Within GFN1-xTB (tight binding), simple cubic germanium is found to have a density of states within about 0.4 eV of the Fermi energy of 0.484 states/eV per atom. The S_N defect in ordered W0.5Mo0.5N (P6_3/mmc, #194) (on 1 of 16 sublattice sites) was studied in r²SCAN+SOC, where its density of states within about 0.4 eV of the Fermi energy equals 0.416 states/eV per atom. Within GGA-PBE, the neutral V_Hf defect in ordered Hf0.25Zr0.5Ti0.25Si (Pm, #6) (32-atom supercell) is found to have a density of states within about 0.4 eV of the Fermi energy of 0.425 states/eV per atom. A neutral Ag-on-Ni antisite (next to 2 Ag and 10 Ni) in Ni7Ag (Fm-3m) (32-atom cell) was studied in r²SCAN, where its density of states within about 0.4 eV of the Fermi energy equals 1.144 states/eV per atom, its spin polarisation in the vicinity of the Fermi level equals -74.95 %, its net spin magnetisation per cell equals 18.56 μB and its largest on-site spin moment equals 0.793 μB. Within GGA-PBEsol, ZnPb3 (Pm-3m) (remark: doubtful) is found to have a density of states within about 0.4 eV of the Fermi energy of 0.512 states/eV per atom. A neutral N interstitial in HfWN2 (P-6m2) (36-atom cell) was studied in GGA-PBE, where its density of states within about 0.4 eV of the Fermi energy equals 0.120 states/eV per atom. Within GGA-PBE, Ti2HfCN2 (Imm2, #44) is found to have a density of states within about 0.4 eV of the Fermi energy of 0.349 states/eV per atom. Within GGA-PBE, the NiAs-type chromium(II) telluride (11-20) surface (t_film = 4.1 Å) is found to have a density of states within about 0.4 eV of the Fermi energy of 0.704 states/eV per atom, a spin polarisation in the vicinity of the Fermi level of 84.16 % and a largest on-site spin moment of 3.470 μB. Within GGA-PBEsol, Sr2TiFeO6 (Fm-3m, #225) is found to have a density of states within about 0.4 eV of the Fermi energy of 0.297 states/eV per atom, a spin polarisation in the vicinity of the Fermi level of -92.73 % and a largest on-site spin moment of 1.527 μB. Within GGA-PBE, the neutral V_As defect in GaAlNAs (P3m1, #156) (36-atom supercell) is found to have a density of states within about 0.4 eV of the Fermi energy of 0.130 states/eV per atom. The neutral Pd_W defect in TiWPd2Si4 (P4/mmm, #123) (32-atom supercell) was studied in GGA-PBEsol, where its density of states within about 0.4 eV of the Fermi energy equals 0.491 states/eV per atom. L12 AgPt3 (Pm-3m, #221) was studied in revPBE, where its density of states within about 0.4 eV of the Fermi energy equals 0.938 states/eV per atom and its enthalpy of mixing ΔH_mix with respect to pure Fm-3m silver and Fm-3m platinum equals 31.66 meV atom⁻¹. Within PBE+D3(BJ), WVS2Te2 (P3m1) is found to have a density of states within about 0.4 eV of the Fermi energy of 0.357 states/eV per atom, a spin polarisation in the vicinity of the Fermi level of -28.85 % and a largest on-site spin moment of 0.648 μB. CoNi3Si8 (Pm-3m, #221) was studied in r²SCAN, where its density of states within about 0.4 eV of the Fermi energy equals 0.160 states/eV per atom. Within GGA-PBEsol, Co2Cu (P-3m1) is found to have a density of states within about 0.4 eV of the Fermi energy of 0.917 states/eV per atom, a spin polarisation in the vicinity of the Fermi level of -53.30 % and a largest on-site spin moment of 1.580 μB. zinc blende Sn0.5Ge0.5 was studied in GGA-PBEsol, where its density of states within about 0.4 eV of the Fermi energy equals 0.060 states/eV per atom. Within GGA-PBEsol, As substituting for Te (3-fold site) in ReSnS2Te2 (Imm2) (8.33% As) is found to have a density of states within about 0.4 eV of the Fermi energy of 0.367 states/eV per atom. Within LDA, the Cl_S defect (next to 3 Mo) in TiMoS4 (P-6m2, #187) (dopant: Cl, 6.25%) is found to have a density of states within about 0.4 eV of the Fermi energy of 0.263 states/eV per atom. The neutral H_i defect in ordered Hf0.2Ti0.8N (R-3m, #166) (40-atom supercell) was studied in GGA-PBE, where its density of states within about 0.4 eV of the Fermi energy equals 0.381 states/eV per atom. Within SCAN, the Sc_Zr defect in ZrCo2 (Fd-3m, #227) (on 1 of 8 sublattice sites) is found to have a density of states within about 0.4 eV of the Fermi energy of 1.190 states/eV per atom. The neutral Ge_W defect (next to 2 Ge and 8 Si) in NbW2GeSi5 (Cm, #8) (27-atom supercell) was studied in GGA-PBEsol, where its density of states within about 0.4 eV of the Fermi energy equals 0.260 states/eV per atom. Within LDA, the Ti_Nb defect in Ta2NbC3 (P-3m1, #164) (on 1 of 4 sublattice sites) is found to have a density of states within about 0.4 eV of the Fermi energy of 0.334 states/eV per atom. HfZr3C2N2 (C2) was studied in GGA-PBE, where its density of states within about 0.4 eV of the Fermi energy equals 0.241 states/eV per atom and its E_mix (ref. HfZr3N4 and HfZr3C4, both I4/mmm) equals -57.57 meV atom⁻¹. AuZn (R-3m, #166) was studied in LDA, where its density of states within about 0.4 eV of the Fermi energy equals 0.233 states/eV per atom.